Computed values

- Ga5N2P2As (space group R3m), (11-20) surface, 5.4 Å film: LDA ionization energy 5.4 eV
- pyrite-type magnesium fluoride, (001) face, thickness t = 7.5 Å: PBE0@PBE ionization energy 10.4 eV
- PbSiC2 (space group P3m1, trigonal), (11-20) face, thickness t = 6.8 Å: HSE06 (remark: doubtful: the step to a band edge, which was taken from another method's bands, may not hold here) ionization energy 5.1 eV
- AlB3P4 (space group C2/m, monoclinic), two-dimensional crystal, 1 ML: optB88-vdW ionization energy 5.8 eV